Compound & Symmetry & Theory & Result & expt. \\
\hline
RuTaO5 & P4/nmm & r2SCAN+rVV10 & crystal density 5.97 g cm⁻³; energy relative to the most stable decomposition products 326 meV/atom; energy of cohesion 5.96 eV atom⁻¹; total DOS at the Fermi energy 0.34 per eV per atom & - \\
La3CuO5 & Pnma & r²SCAN & crystal density 5.91 g cm⁻³; energy relative to the most stable decomposition products 30 meV/atom; energy of cohesion 6.46 eV atom⁻¹ & - \\
zinc vanadium oxide (Zn$_{3}$VO$_{5}$) & Pca2$_{1}$ & r2SCAN+U & crystal density 5.35 g cm⁻³; energy relative to the most stable decomposition products 22 meV/atom & - \\
monoclinic TaVSbTe6 & #15 & r2SCAN+rVV10 & crystal density 7.14 g cm⁻³; energy relative to the most stable decomposition products 88 meV/atom; energy of cohesion 3.73 eV atom⁻¹; total DOS at the Fermi energy 0.22 per eV per atom & - \\
iron chromium oxide (FeCrO$_{3}$) & R$\bar{3}$ & r2SCAN+U & crystal density 5.21 g cm⁻³; energy relative to the most stable decomposition products 5 meV/atom & FeCrO3 (R-3c): density 5 g/cm³ \\
Zr2PON & P3m1 & r2SCAN+rVV10 & crystal density 5.64 g cm⁻³; energy relative to the most stable decomposition products 34 meV/atom; energy of cohesion 6.89 eV atom⁻¹ & - \\
zinc hafnium molybdenum oxide (ZnHfMoO$_{6}$) & P$\bar{4}$2$_{1}$m & r²SCAN & crystal density 6.96 g cm⁻³; energy relative to the most stable decomposition products 75 meV/atom; energy of cohesion 5.90 eV atom⁻¹ & - \\
tungsten sulfide (W$_{26}$S$_{53}$) & Pm & r2SCAN+D4 & crystal density 7.31 g cm⁻³; energy relative to the most stable decomposition products 25 meV/atom & - \\